Calculated properties

- otherwise H-covered Si(001)-2×1 with unrebonded SB steps, reaction Ge2H6(g) → Ge2H5* + H* (dissociative adsorption) at two neighbouring atoms of a step's edge (bare Si and bare Si), 4.73 nm² cell: r²SCAN+rVV10 Ge-Si internuclear distance across the new bond in the optimized product structure 2.38 angstrom, H-Si internuclear distance across the new bond in the optimized product structure 1.50 angstrom